crystal; space group; functional; remark; result
orthorhombic Cd4OS3; Pmn2_1; HSE06 + SOC; -; "undoped Seebeck coefficient (a, 900 K) -712 μV/K; undoped Seebeck coefficient (b, 900 K) -826 μV/K; undoped Seebeck coefficient (c, 900 K) -849 μV/K"
monoclinic GaIn2BiS6; P2_1/m; r2SCAN + SOC; -; undoped Seebeck coefficient (900 K) -386 μV/K
tetragonal lanthanum copper oxytelluride (LaCuOTe); P4/nmm; HSE06 + SOC; -; "undoped Seebeck coefficient (a, 900 K) 153 μV/K; undoped Seebeck coefficient (c, 900 K) -1035 μV/K"
tetragonal BiCa2Ba2SbS; I4mm; HSE06 + SOC; -; undoped Seebeck coefficient (300 K) 7 μV/K
triclinic VBa4N4; P-1; r2SCAN + SOC; The undoped crystal's own electrons and holes change the coefficient by 10 μV/K or more up to 10¹⁹ per cm³ at 300 K, up to 10²⁰ at 600 K and up to 10²⁰ at 900 K, and the second set's often at heavier doping and lower temperature too. Those values, of which some even have their sign reversed, hang on the gap, and on giving electrons and holes the same relaxation time. r2SCAN usually makes a gap too narrow. HSE06 gives these bands a gap of 0.36 eV; undoped Seebeck coefficient (900 K) -11 μV/K
tetradymite-type Bi2TeSe2; -; HSE06 + SOC; -; undoped Seebeck coefficient (900 K) -50 μV/K
tetragonal Al3Ru4B2; P4/mmm; r2SCAN + SOC; The undoped crystal's own electrons and holes change the coefficient by 10 μV/K or more up to 10²¹ per cm³ at 300 K, up to 10²¹ at 600 K and up to 10²¹ at 900 K, and the second set's often at heavier doping and lower temperature too. Those values hang on the overlap, and on giving electrons and holes the same relaxation time. r2SCAN can close a real gap. HSE06 gives these bands no gap; "undoped Seebeck coefficient (300 K) 1 μV/K; undoped Seebeck coefficient (600 K) 4 μV/K; undoped Seebeck coefficient (900 K) 8 μV/K"
hexagonal cadmium monoxide (CdO); P6_3mc; HSE06 + SOC; -; "undoped Seebeck coefficient (600 K) -714 μV/K; undoped Seebeck coefficient (900 K) -471 μV/K"